Computed values

When a neutral copper-on-iridium antisite defect in CuCoIrSi in F-43m, no. 216 (simulation box of 32 atoms) is calculated with r²SCAN, the density of electronic states g(E) within roughly 0.4 eV on either side of the Fermi level is 0.527 states/eV per atom.